Simulation summary

Within optB88-vdW//rev-vdW-DF2, *C2H5 + *O → *CH3CH + *OH on Ir(100) (remark: the same calculation in rev-vdW-DF2 missed its lab check) is found to have an activation energy relative to the separately adsorbed reactants of 0.73 eV.
Within r²SCAN+rVV10//rev-vdW-DF2, the reaction MoH2(EtCp)2* + O* → MoH2(cyclo[C(CHCH3)CHCHCHCH])(EtCp)* + OH* on Mo(110) precovered with 9.1 O per nm² (supercell area of 1.75 nm²) (remark: the same calculation in rev-vdW-DF2 missed its lab check on clean surfaces' barriers; an adsorbate's ring lies on the surface, and has nearly left its metal; a lower minimum lies just before the saddle) is found to have an activation energy relative to the separately adsorbed reactants of 1.28 eV.
the reaction Ti(N(CH3)2)2Cl2* + H* → Ti(N(CH3)2)2Cl* + HCl* on Si/Ti-terminated C54-TiSi2(131) (axes a < b < c) was studied in r²SCAN+rVV10//rev-vdW-DF2 (remark: the same calculation in rev-vdW-DF2 missed its lab check; a reactant or product has no intact minimum), where its activation energy relative to the separately adsorbed reactants equals 1.68 eV.
the reaction Ni(acac)2* + H* → Ni(acac)* + Hacac* on Al-terminated NiAl(100) (Hacac: acetylacetone (enol), acac: acetylacetonate) was studied in r²SCAN+rVV10//rev-vdW-DF2 (remark: the same calculation in rev-vdW-DF2 missed its lab check; the path may rise further; an H atom lies under the surface at this top, so a lower path may exist; the barrier may be far too high, as the path may not begin at the reactant's lowest pose; only an estimate, as no saddle converged), where its activation energy relative to the separately adsorbed reactants equals 2.70 eV.
the reaction Rh(acac)(cod)* + O* → Rh(cod)* + CH3C(O)2CHC(CH3)O* on Rh(111) precovered with 7.6 O per nm² (1.57 nm² cell, acac: acetylacetonate, cod: 1,5-cyclooctadiene) was studied in r²SCAN+rVV10//rev-vdW-DF2 (remark: the same calculation in rev-vdW-DF2 missed its lab check on clean surfaces' barriers; the layer rearranges into a higher form than its reference, and a lower one may exist; the layer has a lower arrangement that the search missed; the barrier may be too high, as the path starts above the reactants' lowest state; the search may have missed a lower arrangement of the layer; the barrier may be too low, as DFT didn't follow the whole path; DFT didn't follow the whole path; the slab's lower magnetic state isn't used), where its activation energy relative to the separately adsorbed reactants equals 1.70 eV.
the reaction Al(C2H5)2* + Ti(CH3)Cl3* → Al(C2H5)2Cl* + Ti(CH3)Cl2* on Al-terminated Al3Ti(110) was studied in rev-vdW-DF2 (remark: this method missed its lab check; further bonds break past the saddle), where its activation energy relative to the separately adsorbed reactants equals 0.54 eV.
H2O(ad) + O(ad) → 2 OH(ad) on Ni2Al3(10-11) (Al termination) was studied in rev-vdW-DF2 (remark: this method missed its lab check), where its activation energy relative to the separately adsorbed reactants equals 0.12 eV.